compound, symmetry, method, remark, net magnetic moment [μB per atom]
Ir2PuSi2, P4/nmm, PBEsol+SOC, not the ground state, 0.89